{"compound": "HMo₂", "space_group": "I4₁/amd", "method": "HSE06", "remark": "without LO-TO splitting", "highest zone-center phonon frequency [cm⁻¹]": 1319}
{"compound": "In2Al2PAs3", "space_group": "R3m", "system": "+2.25% shear strain between [1-100] and [11-20]", "method": "PET-OMat-S+D3(BJ) (machine-learned potential)", "remark": "without LO-TO splitting", "highest zone-center phonon frequency [cm⁻¹]": 369}
{"compound": "F₆FeTa", "space_group": "Fm-3m", "method": "PBEsol", "remark": "without LO-TO splitting", "highest zone-center phonon frequency [cm⁻¹]": 581}
{"compound": "CdKP", "space_group": "P6₃/mmc", "method": "r2SCAN", "remark": "without LO-TO splitting", "highest zone-center phonon frequency [cm⁻¹]": 274}